DFT results

## Li2CdSiS2Se2 (space group Fmm2)
MACE-MPA-0 (machine-learned potential) results
bulk modulus: 35 GPa

## Zn4AtI7 (space group Cm)
HSE12 results
remark: doubtful
hole mass (harmonic mean over directions): 0.686 m_e